{"formula": "O3-NaRhO2", "sg": "R-3m", "case": "Ho on Na's site, in the growth that favours it most", "xc": "r2SCAN with HSE06 band edges", "remark": "further charges may be stable", "E_f(q = +2, EF = E_VBM) [eV]": -0.46}
{"formula": "YZr9O20", "sg": "P1", "xc": "r2SCAN shifted to the HSE06 gap", "E_onset (direct absorption, α = 10/μm) [eV]": 6.09}
{"formula": "Sr2MgBi2", "sg": "Cmc21", "xc": "r2SCAN+rVV10 and r2SCAN", "polaron effective mass mp* (holes) [m0]": 0.46}
{"formula": "Mg5Te4S", "sg": "I-4m2", "xc": "r2SCAN+rVV10", "root-mean-square displacement of Mg along one axis at 0 K [Å]": 0.063, "root-mean-square displacement of Te along one axis at 0 K [Å]": 0.045, "root-mean-square displacement of S along one axis at 0 K [Å]": 0.057}